Calculated properties

## ordered Si0.5Sn0.5 (space group R-3m), Ga(Si) defect, 1/14 substitution
DFT-PBEsol results
length of lattice vector a: 4.165 Å
lattice constant c: 21.33 Å
mean distance between the dopant and its 4 nearest neighbours: 2.546 Å
relative change in mean atomic volume: 0.003 %